First-principles data

crystal & symmetry & case & functional & remark & result \\
\hline
Si3As4 & P-43m & (100) surface & DFT (r2SCAN) & - & ionization potential 5.1 eV \\
YSi$_2$ & No. 63 & (130)-oriented surface & DFT (r2SCAN) & - & surface energy 0.7 J/m2 \\
BeIn$_2$Se$_4$ & No. 82 & (101)-oriented surface & r2SCAN+rVV10 & may be polar & surface energy 0.6 J/m2 \\
ZrNi$_5$B$_2$ & No. 71 & (103)-oriented surface & DFT (r2SCAN) & on (103), with the saddle 0.43 eV below the gas & barrier to splitting gaseous NH3 in r2SCAN 0.00 eV \\
ordered NiGe$_{0.75}$Si$_{0.25}$ & No. 11 & - & DFT (r2SCAN) & - & formation energy -0.3 eV/atom \\
wurtzite MgSe & No. 186 & - & DFT (r2SCAN) & no self-trapped carrier was found & electron self-trapping energy 0.00 eV; self-trapping energy of an electron on a metal or metalloid 0.00 eV \\
YNiSb & No. 216 & - & r2SCAN+rVV10 & - & formation energy -1.0 eV/atom \\
In$_2$SnBr$_6$ & No. 146 & - & HSE06+D3 & - & formation energy -0.8 eV/atom \\
Gd$_2$Pt & No. 62 & (112)-oriented surface & DFT (r2SCAN) & - & surface energy 1.1 J/m2 \\
In$_{31}$NbS$_{32}$ & No. 8 & - & DFT (r2SCAN) & - & density 4.98 g/cm³; energy above competing phases 54 meV/atom; cohesive energy 3.41 eV/atom \\
GaAlN2 & Pna21 & neutral Al vacancy, Al-rich & r2SCAN+rVV10 & - & formation energy 9.6 eV \\
Cd$_3$TeS$_2$ & No. 36 & - & a calculation of effective masses (r2SCAN on HSE06's structure, without spin-orbit coupling) & - & distance from the electrons' edge to the other spin's 0.00 eV; electrons' distance to the next band at their edge 1.23 eV; holes' least distance to the next band, among the states near their edge 0.00 eV; hole mass in the lightest direction 1.23 mₑ; hole mass in the heaviest direction 1.64 mₑ; distance from the holes' edge to the other spin's 0.00 eV \\
Zn7Be8ReS16 & P1 & - & hybrid DFT (HSE06) & - & calculated band gap 1.4 eV \\
Na$_2$Cr$_2$O$_7$ & No. 2 & - & hybrid DFT (HSE06) & - & calculated band gap 4.1 eV \\
ScInS$_3$ & No. 36 & - & HSE06+D3 & - & formation energy -1.4 eV/atom \\
KAgHfTe$_3$ & No. 11 & - & r2SCAN+rVV10 & - & shear modulus 16 GPa; Young's modulus 41 GPa \\